Computed values

r2SCAN run on BaSrSiO4 [P21/m, no. 11] finished: bulk modulus = 58 GPa
r2SCAN+rVV10 run on Ba5SrTe6 [C2/m, no. 12] finished: bulk modulus = 33 GPa
r2SCAN run on La2Ni4GeP3 [P-4m2] finished: bulk modulus = 136 GPa
r2SCAN run on Ti2AlGe3 [Amm2] finished: bulk modulus = 120 GPa
r2SCAN run on Zr4Al3 [P6/mmm, no. 191] finished: bulk modulus = 112 GPa
r2SCAN+rVV10 run on C6H8N10O10 [P-1, no. 2] finished: bulk modulus = 23 GPa
r2SCAN run on Zr4CON2 [P2/m, no. 10] finished: bulk modulus = 236 GPa
r2SCAN+rVV10 run on AgSn2TeS3 [R-3m, no. 166] finished: bulk modulus = 49 GPa
r2SCAN+rVV10 run on C26H28CoN4O12 [P-1, no. 2] finished: bulk modulus = 20 GPa
r2SCAN run on La2InN [Cmcm, no. 63] finished: bulk modulus = 70 GPa
r2SCAN run on SnGeO4 [Cmmm] finished: bulk modulus = 229 GPa
r2SCAN+rVV10 run on In2Ta3Cl9 [C2/m, no. 12] finished: bulk modulus = 21 GPa
r2SCAN run on Y2Co2In3 [C2/m] finished: bulk modulus = 74 GPa
r2SCAN run on Er5Pt2Bi [I4/mcm, no. 140] finished: bulk modulus = 72 GPa
r2SCAN+rVV10 run on AgCd2GaTe4 [I-42m, no. 121] finished: bulk modulus = 45 GPa
r2SCAN run on GdY3(PO4)4 [Cm, no. 8] finished: bulk modulus = 148 GPa
r2SCAN run on LiCeF5 [I41/a, no. 88] finished: bulk modulus = 57 GPa
r2SCAN run on CuAs2O4 [P42/mbc, no. 135] finished: bulk modulus = 35 GPa
r2SCAN run on EuTa2O6 [P4/mmm, no. 123] finished: bulk modulus = 219 GPa
r2SCAN run on YScAg4 [P4/mmm, no. 123] finished: bulk modulus = 90 GPa
r2SCAN run on Ca6Zn2O [P21/c, no. 14] finished: bulk modulus = 28 GPa
r2SCAN run on Co3CuN [Pm-3m] finished: bulk modulus = 215 GPa
r2SCAN+rVV10 run on Rb3CuCl5 [Ibam] finished: bulk modulus = 17 GPa
r2SCAN+rVV10 run on Ag2MgTiSe4 [I-4, no. 82] finished: bulk modulus = 54 GPa